the gas-phase abstraction Si(OCH3)4 + F → Si(OCH2)(OCH3)3 + HF by ωB97X-D3(BJ) -> internuclear separation of the reacting C–H bond in the first reactant 1.10 angstrom, Mayer bond order of the first reactant's reacting carbon–hydrogen bond 0.97, Hirshfeld charge q(C) at the first reactant's reaction site -0.02 e
tungsten at the coincidence-lattice interface between the (110) face of Mo and the (0001) face of Ti, most stable interstitial site that displaces no host atom, one solute atom per 1.05 nm², matched at 15:14 surface cells, rotated by 0.4°, Ti strained by 1.4% and -0.6% by r²SCAN (remark: not checked against measurements; an idealized interface, with no sites tried inside the Ti; the partner has distorted; a lower, rearranged form isn't counted; may depend strongly on the coverage) -> E_seg relative to a substitutional site in bulk Mo (negative if bound) -0.49 eV